| Crystal | Symmetry | Method | Electron effective mass [m_0] |
|---|---|---|---|
| MgZn5Te6 | P3m1 | r2SCAN meta-GGA | 0.12 |
| tetragonal Cd4SSe2Te | I-4 | r2SCAN meta-GGA | 0.10 |
| monoclinic RbGeH2 | C2 | HSE06 hybrid DFT | 0.42 |
| chalcopyrite lithium gallium selenide | - | WC | 0.23 |
| TiRhP | F-43m | WC | 0.57 |
| trigonal MgRbTeI | P3m1 | HSE06 hybrid DFT | 0.23 |
| orthorhombic CuNa2RbO2 | Pnnm | DFT (PBEsol) | 0.77 |
| tetragonal CdLiKS2 | I-4m2 | TASK | 0.39 |